DFT results

crystal; space group; functional; volume [Å³/atom]
ordered Mg0.5Zn0.5O; I-42d; rigid-ion Morse (force field); 11.9